## HfO2/SiO2 gate stack on Si(110), Si atom (bonded to 3 O at 1.61 to 1.67 Å and 1 Si at 2.31 Å; 1.3 Å from the defect's centre; 1.4 Å into the amorphous SiO2 from the SiO2/HfO2 interface nearest the channel's upper face) at an O vacancy (charge 0; 2.5 Å into the amorphous SiO2 from the Si/SiO2 interface at the channel's upper face) in a stack
HSE06 ΔSCF results
remark: atoms' shifts narrowly missed their lab check; one small model of the interface; the frozen core made Si's shifts 12% too large in test molecules; includes this model's interface dipole
core-level Si 2p binding-energy shift (relative to the mean line inside the Si without the defect): 2.85 eV

## (001)Si/SiO2 structure (model no. 3), Si atom (bonded to 1 O at 1.64 Å and 3 Si at 2.33 to 2.35 Å; 2.9 Å from the defect's centre; 2.4 Å into the Si from the interface) at a regular Si-Si bond with added F (charge 0; spin moment 1 μB; 0.5 Å into the Si from the interface) in a stack
PBEsol ΔSCF on HSE06 geometries results
remark: atoms' shifts narrowly missed their lab check; one small model of the interface; the mean of any spin-split line; the passivant doesn't stay bonded at the defect; the named bond stays whole, and another breaks; the frozen core made Si's shifts 12% too large in test molecules
core-level Si 2p binding-energy shift (relative to the mean line inside the Si without the defect): 0.49 eV

## SiO2 on (1-100) 4H-SiC, Si atom (bonded to 1 H at 1.47 Å and 3 C at 1.86 to 1.89 Å; 0.4 Å into the 4H-SiC from the interface) in a stack
r2SCAN ΔSCF on HSE06 geometries results
remark: atoms' shifts narrowly missed their lab check; one small model of the interface; the frozen core made Si's shifts 12% too large in test molecules
core-level Si 2p binding-energy shift (relative to the mean line inside the 4H-SiC): -0.29 eV

## beta-Si3N4 (P63/m), pair made of H in an interstitial position and H in an interstitial position, charge 0, atom: Si with 4 N at 1.73 to 1.74 Å, 3.7 Å from the defect
HSE06 ΔSCF on r2SCAN geometries results
remark: such values missed their lab check; the frozen core may make Si's shifts 10 to 20% too large
core-level Si 2p binding-energy shift (relative to the perfect crystal): 0.02 eV